First-principles data

With rev-vdW-DF2//r²SCAN+rVV10, we obtain for the reaction [C2H5S]* + HfCl4 → Cl* + [C2H5S]HfCl3 at a full inhibitor layer of ethanethiol (bound by EtSH → C2H5S* + ½ H2; 6.3 per nm²) on clean (0001) facet of Ru (1.57 nm² surface unit cell) (remark: not checked against measurements) a reaction energy (from the separated reactants to the separated products) of 0.98 eV.